DFT results

Calculations on Co2PtCu4 [R3m, #160] (under biaxial strain of -3.6% in the (0001) plane, other dimensions fixed) with PBE yield a density of states within about 0.2 eV of the Fermi energy of 0.709 states/eV per atom, a spin polarization near EF of -55.06 % and a largest single-site spin moment (m_max) of 1.612 Bohr magnetons. Calculations on YIn2N3 [P-3m1, #164] with PW91 yield a me* of 0.12 m_0. Calculations on Ti3MoSi3Ge [Pmm2, #25] with WC yield a computed band gap of 0.0 eV. With LDA, we obtain for NiWO4 [Cmmm] (spins ferromagnetic) a net magnetization of 0.2 μB per atom. With PBE, we obtain for HgAlInS2Se2 [C2, #5] a lattice parameter a of 8.043 angstrom, a b-axis length of 11.30 angstrom, a unit-cell parameter c of 5.713 angstrom, a density ρ of 5.011 g/cc, an average distance from each atom to its closest neighbor of 2.408 angstrom and a ∠(a, c) of the conventional cell of 133.9 °. With r2SCAN, we obtain for AgCu2 [P-3m1] an average volume per atom of 14 Å3/atom. With PW91+SOC, we obtain for Hf3Cu4Ge2 [P-62m, #189] a density of states within about 0.2 eV of the Fermi energy of 0.327 states/eV per atom. Calculations on Ga2AlBN4 [Pmm2, #25] with rVV10 yield a formation enthalpy of -0.3 eV/atom. Calculations on Ba2S3 [I41md, #109] with PBE yield a formation enthalpy of -1.6 eV/atom. Calculations on HfVTiN3 [P3m1] with PBEsol yield an average volume per atom of 10 Å3/atom. With PBEsol, we obtain for TaNbO5 [P21/m] (-2.4% uniaxial strain along [010]) a longest Ta–X distance (X = first-shell neighbor) of 2.220 angstrom and an average lateral strain of 0.760 %. With PBEsol, we obtain for B2NP [P3m1] (remark: without LO-TO splitting) an ω_max(Γ) of 968 cm^-1. With WC, we obtain for GaH2F [P4/mmm, #123] a density of states within about 0.2 eV of the Fermi energy of 0.059 states/eV per atom. Calculations on ZrTi2SnS8 [C2/m] (+3% uniaxial strain along [100]) with PBE+D3(BJ) yield an average volume per atom of 21 Å3/atom. Calculations on SiGeN2O [P21, #4] (under biaxial strain of +2% in the (100) plane, other dimensions fixed) with HSE06@PBE yield a computed band gap of 5.0 eV. With PBEsol, we obtain for ZrSnS4 [P-4m2, #115] (remark: doubtful) a density of states within about 0.2 eV of the Fermi energy of 0.118 states/eV per atom.